Compound & Symmetry & Theory & Result \\
\hline
sodium ferrate (Na$_{2}$FeO$_{4}$) & Cmcm, No. 63 & r2SCAN meta-GGA & mass density 2.94 g/cm^3; cohesive energy (E$_{coh}$) 4.07 eV per atom \\
Cs2MnCl5 & Pnma & r2SCAN+U & mass density 3.38 g/cm^3; E$_{compound}$ − E$_{competing}$ phases 20 meV atom⁻¹ \\
VRuO$_{5}$ & Cmcm, No. 63 & r2SCAN+U & mass density 3.60 g/cm^3; E$_{compound}$ − E$_{competing}$ phases 13 meV atom⁻¹ \\
Mg$_{2}$GdCa$_{2}$ & I4/mmm, No. 139 & DFT (PBE) & mass density 2.95 g/cm^3; E$_{compound}$ − E$_{competing}$ phases 12 meV atom⁻¹; cohesive energy (E$_{coh}$) 2.17 eV per atom; total density of states (TDOS) at E$_{F}$ 1.19 per eV per atom \\
AlAgMg & Cmcm, No. 63 & r2SCAN meta-GGA & mass density 4.89 g/cm^3; E$_{compound}$ − E$_{competing}$ phases -11 meV atom⁻¹; cohesive energy (E$_{coh}$) 2.88 eV per atom; total density of states (TDOS) at E$_{F}$ 0.21 per eV per atom \\
InPd$_{2}$Te$_{3}$ & R-3m, No. 166 & r2SCAN meta-GGA & mass density 7.02 g/cm^3; E$_{compound}$ − E$_{competing}$ phases 56 meV atom⁻¹; cohesive energy (E$_{coh}$) 3.26 eV per atom; total density of states (TDOS) at E$_{F}$ 0.019 per eV per atom \\
LiBa$_{4}$CuO$_{10}$C$_{2}$ & I-42m, No. 121 & r2SCAN meta-GGA & mass density 5.27 g/cm^3; E$_{compound}$ − E$_{competing}$ phases -40 meV atom⁻¹; cohesive energy (E$_{coh}$) 5.50 eV per atom \\
CdIBr & P3m1, No. 156 & DFT (PBE) & mass density 4.62 g/cm^3; E$_{compound}$ − E$_{competing}$ phases 26 meV atom⁻¹; cohesive energy (E$_{coh}$) 1.87 eV per atom \\
Os$_{2}$Lu & Fd-3m, No. 227 & DFT (PBE) & mass density 17.45 g/cm^3; E$_{compound}$ − E$_{competing}$ phases 58 meV atom⁻¹; cohesive energy (E$_{coh}$) 7.29 eV per atom; total density of states (TDOS) at E$_{F}$ 1.14 per eV per atom \\
BaSrMn3As4 & Imm2 & r2SCAN meta-GGA & mass density 5.41 g/cm^3; E$_{compound}$ − E$_{competing}$ phases 23 meV atom⁻¹; cohesive energy (E$_{coh}$) 3.72 eV per atom \\
Mg(SO$_{3}$F)$_{2}$·2H$_{2}$O & P2$_{1}$/c, No. 14 & r2SCAN+rVV10 & mass density 2.11 g/cm^3; E$_{compound}$ − E$_{competing}$ phases 35 meV atom⁻¹; cohesive energy (E$_{coh}$) 4.13 eV per atom \\
CrAlTl$_{2}$F$_{6}$ & I4/mmm, No. 139 & r2SCAN+U & mass density 6.50 g/cm^3; E$_{compound}$ − E$_{competing}$ phases 142 meV atom⁻¹ \\